Computed values

Crystal & Space group & System & Method & Calculated band gap E$_{g}$ [eV] \\
\hline
In$_{2}$GaAlS$_{6}$ & P-6m2, no. 187 & - & GW (G₀W₀@PBE) & 0.9 \\
Na2HgI4 & I-4 & -1% biaxial strain in the (001) plane & HSE06@PBE & 3.2 \\